Q: What does r²SCAN+rVV10 give for the ligand transfer F* + Si(CH3)4 → CH3* + SiF(CH3)3, which hands CH3 to a top Al atom (originally bonded to 5 F) on amorphous AlF3 (lateral cell area of 1.39 nm²) (remark: one site of one small amorphous model)?
A: The length of the newly formed C-Al bond in the product is 1.92 angstrom.